Computed values

aqueous reaction H3PO4 + Zn(OH)(OZn(OH)(H2O)2)(H2O)2 → Zn(OH)(OP(O)(OH)2)(H2O)2 + Zn(OH)2(H2O)2, non-ionized species at 1 mol·L⁻¹ in pure water, solvent not modeled explicitly
functional: r2SCAN-D4/SMD//B3LYP-D4
remark: checked against only a few measurements
Δ<sub>r</sub>G(25 °C): -10.3 kJ/mol

H<sub>2</sub>O + V(O)(OH)<sub>2</sub>(OV(O)(OH)<sub>2</sub>) → 2 V(O)(OH)<sub>3</sub> (aqueous), non-ionized species at 1 mol·L⁻¹ in pure water, solvent not modeled explicitly
functional: DLPNO-CCSD(T)/CBS//B3LYP-D4 plus ωB97M-V/SMD solvation
remark: checked against only a few measurements; a large T1 diagnostic
Δ<sub>r</sub>G(25 °C): 17.9 kJ/mol